Simulation summary

## the Σ17 (223)[1-10] symmetric tilt grain boundary in fluorite NiSi2
r2SCAN results
remark: not checked against measurements; a lower structure may exist; may depend on the cell's size
work of separation per unit area: 1.78 J m-2